First-principles data

AK13 run on SrCaMgS3 (No. 15) finished: CBM effective mass = 0.58 m_0
PET-OMAD-S (machine-learned potential) run on Hg8Se5Te3 (No. 156) finished: elastic constant C44 = 10.44 GPa, Poisson's ratio (Hill) = 0.377, isotropic aggregate V_P = 2.778 km/s, transverse acoustic velocity v_T in polycrystalline form = 1.236 km/s, elastic-constant Debye temperature T_D = 132.2 K
SevenNet-0+D3(BJ) (machine-learned potential) run on AgInCl3Br (No. 1) (remark: without LO-TO splitting) finished: highest phonon wavenumber at q = 0 (without LO–TO splitting) = 292 1/cm
DFT-r2SCAN run on YSc3O6 (R-3) finished: a-axis lattice constant = 5.544 Å, unit-cell parameter c = 14.82 Å, calculated density = 4.038 g/cm3, average distance from each atom to its closest neighbor = 2.080 Å, mean nearest-neighbour (NN) distance of scandium for a coordination number of 6 = 2.144 Å
DFT-r2SCAN run on Ag4TeS7 (P1), +2.4% biaxial strain in the (001) plane finished: maximum first-shell Te–neighbour separation r_max = 2.407 Å, out-of-plane strain normal to (001) = -2.065 %
DFT-PBEsol run on YTl2BiSe4 (No. 10) (remark: doubtful) finished: direction-averaged optical dielectric constant = 13.15, isotropically averaged refractive index n(λ → ∞) = 3.627
SG4 run on Hf2Pb (No. 63) finished: average volume per atom = 21.8 Å3/atom
LDA (VWN) run on NiAuSn2 (No. 164) finished: density of states within about 0.4 eV of the Fermi energy = 0.466 states/eV per atom
HSEsol run on Ga5PAs4 (I-4m2) finished: calculated band-gap energy = 1.51 eV [experiment: GaP0.2As0.8 (alloy, F-43m): band gap 1.67 eV (polycrystal, 1e+17 carriers per cm³, 300 K, direct, electroreflectance)]
DFT-PBEsol run on In2H2O2SeS (No. 6) (remark: doubtful) finished: direction-averaged optical dielectric constant = 5.353, isotropically averaged refractive index n(λ → ∞) = 2.314
PBEsol+DMFT run on Zr3IrCoNiAl3 (P-6) finished: highest long-lived on-site d-electron moment in the paramagnetic (PM) phase = 0.196 μ_B, largest instantaneous d-shell magnetic moment = 1.448 μ_B, quasi-particle mass in units of the bare band mass = 1.124
optB88-vdW run on AlPt (No. 221), using the ScPt cell parameters finished: density of states within about 0.2 eV of the Fermi energy = 0.399 states/eV per atom
DFT (LDA) run on Sc2LaNi (No. 99) finished: density of states within about 0.2 eV of the Fermi energy = 1.494 states/eV per atom, average Fermi velocity = 2.023 10⁵ m/s
DFT (LDA) run on Ca2NiN2 (No. 139) finished: magnetic moment = 0.00 μB/atom
DFT (LDA) run on CaAl2As2 (No. 166) finished: elastic constant C44 = 40.09 GPa, Poisson's ratio (Hill) = 0.237, isotropic aggregate V_P = 5.792 km/s, transverse acoustic velocity v_T in polycrystalline form = 3.401 km/s, elastic-constant Debye temperature T_D = 398.9 K
DFT-PBEsol run on RbLi2F3 (I4/mmm) finished: calculated density = 3.568 g/cm3, average distance from each atom to its closest neighbor = 2.067 Å, a-axis lattice constant = 3.849 Å, unit-cell parameter c = 9.821 Å, ⟨d_NN⟩ (Rb site, 8-fold coordination) = 2.896 Å